Simulation summary

When a Si_{B}-Be_{B} pair in h-boron nitride (at the measured lattice, charge +1, spin 1/2, about C1 symmetry, nucleus: B with 3 N at 1.42 to 1.46 Å, 1.46 Å from the atom with the most spin) is calculated with DD-PBE0 on HSE06 geometries, the isotropic hyperfine parameter a for ¹¹B is -19.7 MHz, the dipolar hyperfine coupling T of ¹¹B (A∥ = a_iso + 2T) is 3.15 MHz, the ¹¹B quadrupolar coupling constant C_Q is 3.72 MHz and the ∫(ρ↑ − ρ↓) dV over the atom's Voronoi cell is -0.014 electrons.